Computed values

At the r²SCAN level, Zn7Al22O40 (P1) shows a bulk modulus of 201 GPa.
According to r²SCAN, the (101) surface of ScCu14Al (P4/mmm) has an adsorption energy of whole NH3 in r2SCAN of -1.27 eV.